Calculations on PbTa₂O₆ (R3) with MACE-MPA-0 (machine-learned potential) yield a volume per atom of 14.0 Å³/atom.